Calculated properties

Formula, Case, Theory, Remark, "Change in O 1s binding energy on introducing the defect (initial-state model, single atom, lower in value of 2 kinds of site 3.5 Å from the defect centre) [eV]", "Defect-induced ΔEB(O 1s) (initial state, one atom 3.5 Å from the defect center, higher of 2 distinct values there) [eV]", Initial-state contribution to the defect-induced Al 2p binding-energy shift of an atom 3.5 Å from the defect's center [eV], Initial-state contribution to the defect-induced Al 2p binding-energy shift of an atom 3.6 Å from the defect's center [eV], Initial-state contribution to the defect-induced In 3d binding-energy shift of an atom 3.7 Å from the defect's center [eV]
amorphous In3GaZn2O8 capped with amorphous Al2O3, "O vacancy with added NH (charge +3; spin moment 1 μB; 1.0 Å into the amorphous In3GaZn2O8 from the interface; nearest its centre are H at 0.5 Å, N at 0.5 Å and O at 1.6 Å) in a stack", PBEsol on HSE06 geometries, atoms' shifts narrowly missed their lab check; one small model of the interface; includes a wider rearrangement of the stack; atoms move off their sites, 0.15, 0.91, 0.25, -0.02, 1.16